With PBEsol, we obtain for the (110) surface of TiNiAg [I4mm] (8.9 Å film) a calculated band gap of 0.0 eV.
With HSE06, we obtain for a (010)-oriented surface of intermetallic Sc3NiZn2 [Cmmm] (6.9 Å thick layer) a calculated band gap of 0.0 eV.
Calculations on the (110) surface of Cs2ZrCl4Br2 [C2/m] (12.7 Å film) with HSE06 yield a calculated band gap of 4.5 eV.
With PBEsol+DMFT, we obtain for the (010) surface of CoCrP2 [P21/m] (6.1 Å film) a calculated band gap of 0.0 eV.
Calculations on titanium indium selenide (Ti6In2Se) [Fm-3m] with revPBE0 yield a calculated band gap of 0.3 eV.
With PBEsol, we obtain for intermetallic NiCu5 [Amm2] a calculated band gap of 0.0 eV.
With HISS, we obtain for the (0001) surface of Ba3RuN3 [P63/m] (5.5 Å film) a calculated band gap of 0.0 eV.
With HISS+SOC, we obtain for a (110) film of MgIrZn (about 9 Å thick, with Cd for the outermost Mg) a calculated band gap of 0.0 eV.
Calculations on a (10-11)-oriented surface of intermetallic Ir4Rh [R-3m] (9.3 Å thick layer) with HSE12s yield a calculated band gap of 0.0 eV.
Calculations on barium aluminum gallium oxide (BaAlGaO4) [P63] with M08-SO yield a calculated band gap of 7.2 eV.
With HSE06, we obtain for a (110)-oriented surface of intermetallic Hf2Au3 [P4/nmm] (9.9 Å thick layer) a calculated band gap of 0.0 eV.
Calculations on a (10-10)-oriented surface of intermetallic Mg3Y3Zn2Al [P-62m] (13.1 Å thick layer) with HSE06 yield a calculated band gap of 0.0 eV.
With PBEsol+DMFT, we obtain for titanium zirconium nickel silicide (TiZrNiSi3) [Pm] a calculated band gap of 0.0 eV.
Calculations on the (001) surface of NbMoSi [Pnma] (12.0 Å film) with HSE06 yield a calculated band gap of 0.0 eV.
With HSE06, we obtain for intermetallic Cs3RbPt2Bi4 [Amm2] a calculated band gap of 1.0 eV.
With HSE06, we obtain for a (100)-oriented surface of zinc vanadium oxide (ZnVO3) [Pnma] (10.2 Å thick layer) a calculated band gap of 0.9 eV.
With HSE06, we obtain for a (001)-oriented surface of intermetallic Ru2Ir3Co2 [C2/m] (15.6 Å thick layer) a calculated band gap of 0.0 eV.
With HSE06, we obtain for niobium titanium carbide (NbTi2C3) [P-3m1] a calculated band gap of 0.0 eV.
Calculations on the (100) surface of La4RuIr [Cmmm] (9.4 Å film) with HSE06 yield a calculated band gap of 0.0 eV.
With HISS+SOC, we obtain for a (010)-oriented surface of monoclinic fergusonite NbLuO4 (10.8 Å thick layer) a calculated band gap of 5.8 eV.
With PBEsol, we obtain for a (101)-oriented surface of intermetallic Co4PdAl5 [P4/mmm] (11.0 Å thick layer) a calculated band gap of 0.0 eV.
Calculations on the (110) surface of TaMn2Ge [Fm-3m] (6.2 Å film) with PBEsol+DMFT yield a calculated band gap of 0.0 eV.
With HSE06, we obtain for a (100)-oriented surface of barium iron rhodium arsenide (BaFeRhAs2) [I-4m2] (7.9 Å thick layer) a calculated band gap of 0.0 eV.
Calculations on the (100) surface of Nb3Ru4Cu [I4/mmm] (4.4 Å film) with HSE06 yield a calculated band gap of 0.0 eV.
Calculations on a (110)-oriented surface of intermetallic V2Pd3 [I4/mmm] (5.7 Å thick layer) with HISS yield a calculated band gap of 0.0 eV.
With HSE06, we obtain for a (010)-oriented surface of intermetallic La3Bi7 [Cmmm] (13.1 Å thick layer) a calculated band gap of 0.0 eV.
With LDA, we obtain for a thin (001)-oriented layer of intermetallic WCr2 (about 13 Å thick, with manganese in place of the outermost chromium) a calculated band gap of 0.0 eV.
Calculations on a (010)-oriented surface of TaSiC2 [Cm] (6.5 Å thick layer) with HSE06 (remark: doubtful) yield a calculated band gap of 0.5 eV.
With HSE06, we obtain for titanium iridium silicide (TiIrSi) [P-6m2] a calculated band gap of 0.0 eV.
With HSE06, we obtain for a (100)-oriented surface of yttrium nickel silicide (Y3Ni2Si2) [Immm] (8.0 Å thick layer) a calculated band gap of 0.0 eV.
Calculations on the (110) surface of Fe2CoPd3 [P4/mmm] (7.5 Å film) with PBEsol yield a calculated band gap of 0.0 eV.
With PBEsol, we obtain for the (100) surface of Fe5Pd7 [C2/m] (13.2 Å film) a calculated band gap of 0.0 eV.